Computed values

B3LYP-D4/C-PCM predicts that the reaction SiH(SiH3)(OH)-SiH3 + OH⁻ (Si-Si cleavage, aqueous, Si cluster model) (explicit solvation by 3 further H2O, 1 mol dm⁻³ etchant, by an associative mechanism) (remark: this method missed its lab check) has an increase in Gibbs energy at 25 °C across the pair of points setting the barrier in ωB97M-V of 66.7 kJ mol⁻¹.

B3LYP-D4/C-PCM predicts that the reaction in which peracetic acid oxidizes the Ge–Si bond of the SiGe model cluster GeH(SiH3)F–SiH3 in water (3 additional explicit water molecules, 1 M etchant, stepwise oxidation) (remark: this method missed its lab check; ωB97M-V's barriers for Ge and SiGe are far above those from measured etch rates) has an increase in Gibbs energy at 25 °C across the pair of points setting the barrier in ωB97M-V of 76.8 kJ mol⁻¹.

B3LYP-D4/C-PCM gives the aqueous cleavage of the Si-N bond of Si(NH2)2F-NHSiH3 (a cluster model of silicon nitride) by NH2OH (by its O) (explicit solvation by 3 further H2O, 1 mol dm⁻³ etchant, by an associative mechanism) (remark: this method missed its lab check; probably overstates the barrier, as another protonated group would leave first; ωB97M-V's Si-N barriers are far below those from measured etch rates) an increase in Gibbs energy at 25 °C across the pair of points setting the barrier in ωB97M-V of 51.9 kJ mol⁻¹.

B3LYP-D4/C-PCM gives the aqueous cleavage of the Si-O bond of Si(OH)-O at a corner of the prism Si6O9, on the edge between its two triangles, whose other corners bear H (a cluster model of SiO2) by H3PO4 (explicit solvation by 3 further H2O, 1 mol dm⁻³ etchant, by an associative mechanism) (remark: this method missed its lab check) an increase in Gibbs energy at 25 °C across the pair of points setting the barrier in ωB97M-V of 78.0 kJ mol⁻¹.

B3LYP-D4/C-PCM gives Ti-O bond breaking by OH⁻(aq) in TiO2 modeled as a TiF3-OTi(OH)3 cluster (reactants plus 3 explicit H2O, etchant conc. 1 M, hydrolysis route) (remark: this method missed its lab check; the metal has fewer neighbors than in many solids, so may react far more easily than its film; the metal may hold too few waters; ωB97M-V's barriers on metals are below measured ones; forms with a further bridge, which can be much lower, were left out) an increase in Gibbs energy at 25 °C across the pair of points setting the barrier in ωB97M-V of 47.8 kJ mol⁻¹.

B3LYP-D4/C-PCM gives aq. H2O2 oxidation of Ge(SiH3)2F-SiH3 (Ge-Si bond, SiGe cluster model) (3 additional explicit water molecules, 1 M etchant, stepwise oxidation) (remark: this method missed its lab check; ωB97M-V's barriers for Ge and SiGe are far above those from measured etch rates) an increase in Gibbs energy at 25 °C across the pair of points setting the barrier in ωB97M-V of 101.6 kJ mol⁻¹.

B3LYP-D4/C-PCM gives the aqueous cleavage of the Si-Sb bond of SiH2(OH)-SbH2 (a cluster model of antimony-doped silicon) by F⁻ (3 further explicit waters, etchant at 1 mol/L, associative path) (remark: this method missed its lab check) an increase in Gibbs energy at 25 °C across the pair of points setting the barrier in ωB97M-V of 53.7 kJ mol⁻¹.

B3LYP-D4/C-PCM gives Ge cluster model Ge(GeH3)2F-GeH3 undergoing Ge-Ge oxidation by peroxyacetic acid in water (etchant conc. 1 M, single-step oxidation, 3 added explicit H₂O) (remark: this method missed its lab check; ωB97M-V's barriers for Ge and SiGe are far above those from measured etch rates) an increase in Gibbs energy at 25 °C across the pair of points setting the barrier in ωB97M-V of 105.0 kJ mol⁻¹.